Calculated properties

When Ca-doped polar orthorhombic Hf₀.₅Zr₀.₅O₂ (Pca2₁) with Ca on 6.25% of cation sites and charge-compensating vacancies on 3.12% of O sites (-2% biaxially strained (001) film, disorder represented by a single Hf₁₅Zr₁₅Ca₂O₆₂ SQS, concerted polarization flip, polar and spacer layers exchanging roles) is calculated with r2SCAN meta-GGA (remark: not checked against measurements), the switching barrier is 64.0 meV per formula unit, the energy of the reversed state relative to the start, with the dopants left in place is 55.0 meV per formula unit and the spontaneous polarization (half the charge switched along c) is 50.0 μC/cm². When the sulfur-sulfur pair (SO–SO) in beta-gallium oxide [#12] (charge +1, spin 1/2, on the O site with 3 Ga at a mean 1.91 Å and the O site with 3 Ga at a mean 1.91 Å, about Ci symmetry, nucleus: Ga with 3 O at 1.81 to 1.83 Å and 1 S at 2.22 Å, 2.22 Å from the atom with the most spin, mean of 2 alike) is calculated with PBEsol on HSE06 geometries (remark: this charge is never the stable one), the quadrupole coupling eQVzz/h of ⁶⁹Ga is 23.5 MHz and the net spin on the atom (in its Voronoi cell) is 0.000 electrons. When gaseous Y(OH)(OEt)2 (name: diethoxo(hydroxo)yttrium) is calculated with G0W0@ωB97X-D3(BJ)//ωB97X-D3(BJ) (remark: not checked against measurements), the binding energy of occupied level 7 (counted from the highest, with levels of like energy grouped) is 15.3 eV, the binding energy of occupied level 8 (counted from the highest, with levels of like energy grouped) is 15.7 eV, the binding energy of occupied level 9 (counted from the highest, with levels of like energy grouped) is 19.7 eV, the binding energy of occupied level 10 (counted from the highest, with levels of like energy grouped) is 23.4 eV, the binding energy of occupied level 11 (counted from the highest, with levels of like energy grouped) is 28.6 eV and the binding energy of occupied level 12 (counted from the highest, with levels of like energy grouped) is 29.4 eV. When O-site C with added H close to the a-HfO₂/a-In₂O₃ interface (2.3 Å into the a-In₂O₃ from interface 1) is calculated with HSE06 hybrid DFT (remark: one site in one model; includes a wider rearrangement of the stack; an unsure charge correction; the passivant doesn't stay bonded at the defect; its depth differs with its charge; not checked against measurements), the binding energy (positive if bound) relative to interstitial H 4.9 Å into the amorphous In2O3 (Fermi level at the VBM of amorphous In2O3) is -0.96 eV, the binding energy (positive if bound) relative to interstitial H 4.9 Å into the amorphous In2O3 (Fermi level at mid-gap of amorphous In2O3) is -0.96 eV and the binding energy (positive if bound) relative to interstitial H 4.9 Å into the amorphous In2O3 (Fermi level at the CBM of amorphous In2O3) is -0.96 eV. We ran HSE06 hybrid DFT on an O dangling bond (backed by one Ge) near the interface of GeO₂ on Ge(111) (5.3 Å into the a-GeO₂ from interface 2) (remark: one site in one model; shallow levels aren't counted) and found that its stable charge across the gap of Ge is -1 e. When the reaction Ti(N(CH3)2)2Cl2* → Ti(CH3NCH2)(N(CH3)2)Cl2* + H* on Al-terminated γ-TiAl(110) precovered with 17.5 Al per nm² (1.37 nm² cell) is calculated with RPBE//rev-vdW-DF2 (remark: the barrier may be too high, as the path starts above the reactants' lowest state; the barrier may be too low, as DFT didn't follow the whole path; the reactant is unbound in this method, so this means little), the activation barrier from the adsorbed reactant is 0.82 eV. When an unsupported 6-cation-layer Hf₀.₅Zr₀.₅O₂ (001) slab cleaved from the monoclinic P21/c phase (layer-ordered Hf/Zr, (2×1) surface cell, no adsorbates, 2 Dy on Hf sites with 1 O vacancy per 53 Å² cell, dopants in the middle layers) is calculated with one-shot HSE06 on r2SCAN+rVV10 orbitals and geometries (remark: not checked against measurements; the k-mesh can miss a band edge; 4f levels left out), the ionisation energy (face with the higher vacuum level before doping) is 7.97 eV, the ionisation energy (face with the lower vacuum level before doping) is 8.13 eV, the electron affinity (face with the higher vacuum level before doping) is 3.49 eV, the electron affinity (face with the lower vacuum level before doping) is 3.65 eV and the theoretical band gap (counting any surface states) is 4.5 eV. We ran GGA-PBEsol on Mg_1 on clean InAs(110) (remark: the same calculation in r2SCAN+rVV10 missed its lab check on barriers; the adatom is metastable, as it's lower once it enters or rearranges the surface) and found that its hopping diffusion barrier in the easiest direction is 0.650 eV and its hopping diffusion barrier in the second easiest direction is 1.071 eV.